DFT results

According to r2SCAN, hexagonal Ru [P63/mmc] (under uniaxial tension along [10-11], all other stress components relaxed) has a d_min(Ru–Ru) at peak stress (neighbor pairs of the unstrained lattice) of 2.57 angstrom and a length of the longest original Ru–Ru bond at the stress maximum of 2.98 angstrom.